Computed values

At the r2SCAN+DMFT at 600 K with a fixed double counting, paramagnetic, from the conductivity under 0.5 eV level, Tb₂FeCo₂ (space group Cmce) (double counting: fixed, bands: r2scan, kelvin: 600, wavelength: 5000) shows a DMFT plasma frequency from the optical conductivity below 0.5 eV of 3.97 eV.

According to r2SCANh, ScMoO₄ (space group P1̄) (nonmagnetic calculation) has a calculated E_g of 1.76 eV.